Computed values

Si in place of Al at the Σ = 5 (310) symmetric tilt grain boundary (tilt axis [001]) in θ-CuAl₂ (solute swapped for an Al atom 2.2 Å from the plane of the boundary, one per 0.91 nm² of boundary area) was studied in r2SCAN meta-GGA (remark: not checked against measurements), where its segregation energy from a substitutional site in bulk CuAl2 (negative if bound) equals 0.07 eV.